{"compound": "Si3Ge (P-4m2) with Sn on 4.17% of the Si sites (1.5×10²¹ cm⁻³)", "system": "ordered alloy, periodic array of neutral dopants, site beside 2 Si and 2 Ge, at the undoped r2SCAN lattice, site symmetry mm2, no spin-orbit coupling", "method": "LAK on r²SCAN geometries", "remark": "not checked against measurements; another form is close in energy, and other methods may prefer it", "v_doped/v_undoped (conduction band velocity, supercell folding corrected, at the filling level for one electron per dopant)": 1, "fraction of spectral weight remaining in the unfolded conduction band at the one-electron-per-dopant filling level [%]": 97, "Sn character of the conduction band at the Fermi level corresponding to one electron per dopant [%]": 3.9, "site-projected conduction-band weight (replaced atom, before doping, at the level reached with one electron per dopant) [%]": 3.0}
{"compound": "carbon-doped silicon (Fd-3m) with a substitutional dopant concentration of 9.2×10²⁰ cm⁻³ (1.85 at.%)", "system": "non-SOC calculation, ordered array of neutral impurities, host at its undoped r2SCAN lattice constants", "method": "HSE06 on r²SCAN geometries", "remark": "not checked against measurements", "v_doped/v_undoped (conduction band velocity, supercell folding corrected, at the filling level for one electron per dopant)": 0.96, "fraction of spectral weight remaining in the unfolded conduction band at the one-electron-per-dopant filling level [%]": 94, "C character of the conduction band at the Fermi level corresponding to one electron per dopant [%]": 2.6, "site-projected conduction-band weight (replaced atom, before doping, at the level reached with one electron per dopant) [%]": 1.9}
{"compound": "SiGe (space group F-43m) doped with 2.2×10²⁰ cm⁻³ Ga occupying 0.926% of the Si sublattice", "system": "non-SOC calculation, ordered alloy host at its undoped r2SCAN lattice constants, periodic neutral impurity array", "method": "r2SCAN meta-GGA", "remark": "not checked against measurements", "v_doped/v_undoped (band velocity at the Fermi surface, supercell folding corrected)": 0.99, "Fermi-surface spectral weight of the unfolded band [%]": 94, "Ga band character at EF [%]": 1.7, "projection of the pristine host band onto the atom the dopant replaces, at the Fermi surface [%]": 0.4}
{"compound": "SiGe (F-43m) with Sb on 0.926% of the Si sites (2.2×10²⁰ cm⁻³)", "system": "ordered alloy, periodic array of neutral dopants, at the undoped r2SCAN lattice, no spin-orbit coupling", "method": "r2SCAN meta-GGA", "remark": "not checked against measurements", "v_doped/v_undoped (band velocity at the Fermi surface, supercell folding corrected)": 0.98, "Fermi-surface spectral weight of the unfolded band [%]": 97, "Sb band character at EF [%]": 2.4, "projection of the pristine host band onto the atom the dopant replaces, at the Fermi surface [%]": 0.4}